| formula | symmetry | case | functional | surface energy per unit area [J m⁻²] |
|---|---|---|---|---|
| TaCoNi2 | Cmcm | (110) surface | r2SCAN meta-GGA | 2.59 |
| hexagonal Ac2CuGa3(20-21) surface | P6/mmm, hexagonal | - | r2SCAN meta-GGA | 0.88 |
| Ca3GeO | R-3m | (01-12) surface | r2SCAN meta-GGA | 0.97 |
| rhombohedral Ta3Hg2C2(0001) surface | R-3m, rhombohedral | - | r2SCAN meta-GGA | 0.56 |
| orthorhombic CuMnS2(110) surface | Pna21, orthorhombic | - | r2SCAN meta-GGA | 0.48 |
| Ta7Rh24Pt9 | P-6m2 | (0001) surface | r2SCAN meta-GGA | 1.50 |
| trigonal GdBi5Ge6Te15(2-1-13) surface | P31m, trigonal | - | r2SCAN+rVV10 | 0.39 |
| tetragonal ThOs2P2(104) surface | P4/nmm, tetragonal | - | r2SCAN meta-GGA | 1.70 |
| orthorhombic TaNiB2(101) surface | Pnma, orthorhombic | ISPIN = 1 | r2SCAN meta-GGA | 3.09 |
| triclinic BiIn2O3F3(001) surface | P-1, triclinic | - | r2SCAN meta-GGA | 0.51 |
| orthorhombic SrZnSe2(100) surface | Pnma, orthorhombic | - | r2SCAN meta-GGA | 0.44 |
| rhombohedral TiSnO3(0001) surface | R-3, rhombohedral | - | r2SCAN meta-GGA | 0.03 |